DFT results

rev-vdW-DF2 run on TaH2(NH2)Cp2 adsorbed on N-terminated ε-TaN(10-11) finished: longest Ta-C bond length in the adsorbate = 2.62 Å, r(C–H) within the adsorbate = 1.15 Å, longest Ta-H bond length in the adsorbate = 2.00 Å, r(Ta–N) within the adsorbate = 2.35 Å
HISS run on a-In₂O₃ with interstitial O, at the position where it settles into a peroxide moiety at charge 0, one O threefold coordinated by In at 2.21, 2.45 and 2.57 Å, the other twofold at 2.18 and 2.23 Å (remark: a learned potential made the glass; not checked against measurements, and a related check on crystals missed; one site in one model) finished: E_CBM - E(0/2−) = 0.79 eV, E(0/2−) - E_VBM = 2.15 eV
LDA run on wurtzite GaN with Mg on 25% of the cation sites and W on 8.33% of the cation sites, stress-free, one quasi-random Ga32Mg12W4N48 cell, single domain (remark: the same calculation in r2SCAN+rVV10 missed its lab check; the gap is narrow, which makes responses unsure) finished: piezoelectric tensor component d33 = 5.8 pm/V, piezoelectric tensor component d31 = -2.5 pm/V, piezoelectric tensor component d15 = -4.1 pm/V, effective piezoelectric coefficient d33,f of a clamped film along c = 4.08 pm/V
harmonic transition-state theory on rev-vdW-DF2 run on the reaction Ti(C6H6)2* → Ti(cyclo[CCHCHCHCHCH])(C6H6)* + H* on Si-terminated C54-TiSi2(111) precovered with 15.4 Si per nm², 1.82 nm² cell (remark: this method missed its lab check on clean surfaces' barriers; the surface itself rearranges; the barrier may be too high, as the path starts above the reactants' lowest state; the layer is metastable; the barrier may be too low, as DFT didn't follow the whole path) finished: lg(k_fwd/s⁻¹) at 200 °C = 4.9, lg(k_fwd/s⁻¹) at 300 °C = 6.2, lg(k_fwd/s⁻¹) at 400 °C = 7.2
LAK on r²SCAN geometries run on amorphous InGaZnO4 (cooled at 3 K/ps), In atom (bonded to 5 O; 3.51 Å from the defect) at an O vacancy holding two H (charge +2; as one H on metal and a hydroxyl; the missing O was bonded to 1 In, 1 Ga and 2 Zn; nearest metals Ga at 1.9 Å, Zn at 2.1 Å, Zn at 2.5 Å, In at 2.6 Å and Ga at 3.5 Å) (remark: such values missed their lab check, which had only other elements; a learned potential made the glass; includes a lasting rearrangement of the glass) finished: C_Q (e²qQ/h) of ¹¹⁵In = 175 MHz
optB88-vdW//rev-vdW-DF2 run on CH₂OH(a) → HCHO(a) + H(a) on the Pt(111) facet (remark: not checked against measurements) finished: ΔE of reaction with adsorbates at infinite separation = 0.46 eV
ωB97M-V//r²SCAN+rVV10 run on Si(100)-(2×1), with one H on each dimer atom, etch step (*Ge)2(*SiH)SiF + HF(g) + H2O(g) → (*Ge)2SiF2 + *SiH2 + H2O(g) (HF breaking the Si-Si dimer bond, with H2O as the proton's relay; Ge in place of two of the site's Si neighbours), 1.18 nm² cell (remark: not checked against measurements) finished: co-adsorption energy of both molecules before reaction (negative if bound) = -0.77 eV, ΔE (separated reactants → separated products) = -1.65 eV, reaction energy to the adsorbed products, referenced to the separated reactants, excluding desorption = -1.89 eV, energy change on desorption of the gaseous product = 0.24 eV
r²SCAN+rVV10 run on amorphous HfO₂ with 6.7 OH per 100 Å² of surface, inhibitor layer of (diethylamino)trimethylsilane (bound by SiMe3(NEt2) + H* → SiC3H9* + C4H11N), simulation cell cross-section 1.19 nm² (remark: this method missed its lab check on layers' densities and losses; one patch of a glass that a learned potential made) finished: full-layer coverage, until sites run out or further molecules gain over 0.5 eV less than the first = 2.5 molecules per nm²
PBEsol run on substitutional Si on Al sites at the Al₃Sc(111)/TiN(111) interface (N-terminated TiN), 1 solute per 0.87 nm², 1:4 surface unit cell match, twist angle 0°, TiN strain -3.4% and -3.4% (remark: not checked against measurements; an idealized interface, with no sites tried inside the TiN) finished: lowest segregation energy, referenced to a substitutional site in bulk Al₃Sc (negative values favour segregation) = -0.15 eV
rev-vdW-DF2//r²SCAN+rVV10 run on bare TiN(100), reaction BuCCH → C6H10* (in which its C bonds to the surface's N; BuCCH = 1-hexyne), 1.16 nm² cell (remark: not checked against measurements) finished: E(adsorbed products) − E(separated reactants) = -0.82 eV
LAK + Landauer transport run on Σ57 (227)[1-10] symmetric tilt grain boundary in CsCl-type NiAl (remark: the same calculation in r2SCAN missed its lab check on pure metals' clean boundaries) finished: AR = 0.550 fΩ m², average reflection probability R = 35.7 %, conductance per area from the Landauer formula = 0.6486 ×10¹⁵ S/m²
harmonic transition-state theory on r²SCAN+rVV10//rev-vdW-DF2 run on the reaction CoO(Cp)* → Co(Cp)* + O* on Co(0001) (remark: the same calculation in rev-vdW-DF2 missed its lab check on barriers; the barrier may be too low, as DFT didn't follow the whole path; the barrier may be far too high, as the path may not begin at the reactant's lowest pose) finished: lg(k_fwd/s⁻¹) at 200 °C = 5.1, lg(k_fwd/s⁻¹) at 300 °C = 6.4, lg(k_fwd/s⁻¹) at 400 °C = 7.3, common logarithm of the rate constant of the back reaction in s⁻¹ per site, at 300 °C and unit coverages = 6.5
r²SCAN-D4//ωB97X-D3(BJ) run on the gas-phase dissociative electron attachment e⁻ + SnMe3(NHMe) → SnMe3 + NHMe⁻ (remark: not checked against measurements) finished: 0 K thermochemical threshold energy = 2.44 eV
LAK on r²SCAN geometries run on amorphous phase of In-Ga-Zn-O with 2:1:3 cation stoichiometry, Zn atom (bonded to 5 O; to 4 O without the defect; 3.77 Å from the defect) at an O vacancy (charge 0; the missing O was bonded to 2 In and 2 Zn; nearest metals Zn at 1.6 Å, In at 1.7 Å, In at 2.4 Å, Zn at 2.4 Å and Zn at 3.7 Å) (remark: such values missed their lab check; a learned potential made the glass) finished: C_Q (e²qQ/h) of ⁶⁷Zn = -17.4 MHz
ωB97X-D3(BJ) run on gaseous V(CF3)Cl3⁻, triplet, anion of: trichloro(trifluoromethyl)vanadium finished: zero-point energy correction = 0.452 eV, lowest harmonic frequency = 49 cm⁻¹, maximum harmonic wavenumber ν̃_max = 1173 cm⁻¹
r²SCAN+rVV10 run on layered hexagonal (held flat) AlN with Ca on 8.33% of the cation sites and Ta on 4.17% of the cation sites, stress-free, one quasi-random Al42Ca4Ta2N48 cell finished: cell volume normalised by the number of cation sites = 20.70 Å^3, axial ratio c/a = 1.258
ωB97X-D3(BJ) run on gaseous TiH2F, name: fluorodihydridotitanium finished: Hirshfeld partial charge on titanium = 0.64 e, Hirshfeld charge per H atom = -0.19 e, Hirshfeld partial charge on fluorine = -0.26 e, Hirshfeld ρs(Ti) = 1.00, Hirshfeld spin population on each H atom = 0.00, Hirshfeld ρs(F) = -0.01
rev-vdW-DF2 run on single Ir adatom on α-cristobalite SiO2(101) with 4.9 Cl per nm², no reaction with the surface (remark: the same calculation in r2SCAN+rVV10 missed its lab check; rests on an intact structure that is metastable against reacting with the surface) finished: adatom adsorption energy vs. free atom, sign chosen so that positive means bound = 1.76 eV
r²SCAN+rVV10 run on Mo(110), with half a layer of O in threefold hollows (2×1), F atom (bonded to 2 Mo of the surface; F-surface Mo 2.09 to 2.12 Å; one of 2 alike) of reacted NF3 (split into N (on Mo) and 3 × F (on Mo)), coverage 0.89 per nm² (remark: other products may be lower) finished: vertical distance above the highest heavy atom of the adsorbate-free surface = 0.5 Å
r²SCAN+rVV10 run on one CH₄ molecule + free-standing holey graphene (ten-atom vacancy of two fused rings, 8 rim atoms each decorated with a single H), at the maximum of the minimum-energy path through the sheet finished: centre-of-mass distance to the sheet's mid-plane = 0.25 Å, lateral offset d∥ of the centre of mass relative to the defect centre = 0.17 Å, net charge of the molecule from Bader analysis = 0.00 e, shortest distance from the molecule's H to the sheet's H = 1.86 Å, nearest H–C distance (H in the molecule, C in the sheet) = 2.48 Å, longest C-H bond length in the molecule = 1.090 Å
r²SCAN+rVV10//PBE0-D3(BJ) run on gas-phase reaction CuCl → Cu + Cl finished: ΔrH(298 K) = 375.5 kJ/mol
transition-state theory on rev-vdW-DF2//r²SCAN+rVV10 (no better than guessing on published processes) run on bare W(110) versus 4H-SiC(0001), with one H on each top Si atom, initial uptake of tetrakis(dimethylamido)hafnium after the inhibitor aniline (100 Pa; a full layer wherever it stays), p_precursor = 10 Pa (remark: this method missed its lab check on sticking probabilities; first steps on ideal surfaces, not a film's selectivity; this approach missed its lab check on selectivity; uptake on H-terminated SiC is rough; uptake on W(110) is rough) finished: log10 of the uptake rate on W(110) over that on H-terminated SiC (150 °C) = 8.9, log10 of the uptake rate on W(110) over that on H-terminated SiC (250 °C) = 6.9, log10 of the uptake rate on W(110) over that on H-terminated SiC (350 °C) = 5.6
ωB97X-D3(BJ) run on gaseous SnCl4(py)⁻, doublet, anion of: tetrachloro(pyridine)tin finished: zero-point energy correction = 2.572 eV
HSE06 on r²SCAN+rVV10 geometries run on Pca2_1 ZrO₂ (011) slab in vacuum (4 cation layers), polar axis along c, 3 H₂O adsorbed on each surface and 1 H⁺ transferred from the positive to the negative surface per 38 Å² cell (remark: this method missed its lab check; some molecules are loosely bound and turn easily; sensitive to the arrangement of H; the k-mesh can miss a band edge) finished: bulk-referenced ionization potential of the positively polarized surface = 7.58 eV, ionisation energy I from bulk Ev at the surface with negative bound charge = 7.48 eV
rev-vdW-DF2 run on dissociation of cyclo[CH₂CH₂CH₂CH₂CH₂CH₂]* into cyclo[CH₂CH₂CH₂CH₂CH₂CH]* and H* on the Si-terminated (112) surface of tetragonal WSi₂ (remark: this method missed its lab check) finished: activation energy from the adsorbed reactant = 1.30 eV, apparent activation barrier, referenced to the gas-phase reactant = 0.84 eV
r2SCAN run on Σ83(119)[1-10] symmetric tilt grain boundary in fcc copper (remark: this method missed its lab check; may depend on the cell's size) finished: grain boundary energy = 0.722 J m-2, boundary excess volume Vxs per unit area = 0.18 Å
PBE0-D3(BJ)/SMD//B3LYP-D4 with no outer waters run on aqueous conversion of [ZrCl3(OH)2(H2O)]⁻ (octahedral, singlet) to [ZrCl3(OH)2(H2O)2]⁻ (pentagonal bipyramidal, singlet), atom balance closed with H2O(liq) (remark: not checked against measurements) finished: standard ΔG at 25 °C = 41.7 kJ/mol
PBE0-D3(BJ)//ωB97X-D3(BJ) run on electron-induced heterolytic cleavage GeHF₃ → GeHF₂⁺ + F⁻ in the gas phase (remark: not checked against measurements) finished: 0 K thermochemical threshold energy = 11.09 eV
RPBE ΔSCF on r²SCAN+rVV10 geometries run on Ru(0001) with one hcp-bound O atom per four top-layer Ru atoms (2×2 periodicity), C atom (bonded to O and 3 C) of intact adsorbed tBuOH, adsorbate coverage of 0.99 per nm² (remark: not checked against measurements; the hole is probably overscreened in this small cell) finished: core-level C 1s binding-energy shift (relative to C bonded to O and 3 C in gaseous tBuOH, after adding the adsorbate-free surface's work function) = -0.49 eV
transition-state theory with Eckart tunneling on r²SCAN-D4//ωB97X-D3(BJ) run on gas-phase protolysis CoCp2 + CH3OH → Co(CH3O)Cp + CpH (remark: the same calculation in ωB97M-V missed its lab check on rates; needs a change of spin, so may be far slower) finished: log₁₀ of the high-pressure limiting rate coefficient in cm³ molecule⁻¹ s⁻¹ for the quartet channel at 100 °C = -26.0, log₁₀ of the high-pressure limiting rate coefficient in cm³ molecule⁻¹ s⁻¹ for the quartet channel at 200 °C = -23.2, log₁₀ of the high-pressure limiting rate coefficient in cm³ molecule⁻¹ s⁻¹ for the quartet channel at 300 °C = -21.4, log₁₀ of the high-pressure limiting rate coefficient in cm³ molecule⁻¹ s⁻¹ for the quartet channel at 400 °C = -20.1
scalar-relativistic Hartree-Fock run on an isolated pair of neutral P and Cr atoms, lowest electronic state found, spin-unrestricted (remark: unlike r2SCAN's) finished: 2M_S at R = 0.7 Å = 3, 2M_S at R = 0.9 Å = 5, 2M_S at R = 1 Å = 5, 2M_S at R = 1.1 Å = 5, 2M_S at R = 1.2 Å = 5, 2M_S at R = 1.3 Å = 5
rev-vdW-DF2//r²SCAN+rVV10 run on clean tungsten (110) surface, reaction SiH2(NEt2)2 → SiH(NEt2)2* + H* (SiH2(NEt2)2 = bis(diethylamino)silane) at a full inhibitor layer of (dimethylamino)trimethylsilane (bound by SiMe3(NMe2) → SiC5H14N* + ½ H2; 2.0 per nm²), simulation cell cross-section 1.48 nm² (remark: not checked against measurements; the inhibitors move aside, over an unknown barrier; the top may be a constrained point on the way into the layer) finished: ΔETS (vs. separated reactants) = 0.07 eV, increase in TS energy caused by the inhibitor, relative to the uninhibited surface, each at its best site = 3.48 eV